According to LAK, orthorhombic Ag₂NbP₂S₈ (Pnma) (on the r2SCAN structure) has a theoretical band gap E_g of 2.05 eV.